AlGaCu₂Pd₂Zr₂ (space group P4̄m2), In-for-Pd substitution, dopant: In, 25% by DFT-PBEsol -> density of states within about 0.4 eV of the Fermi level 0.334 states/eV per atom
Cu₃RhMg₄ (space group P4/mmm), neutral Rh antisite on the Cu site (site 1 of 3), 32-site supercell by DFT (r2SCAN) -> density of states within about 0.4 eV of the Fermi level 0.378 states/eV per atom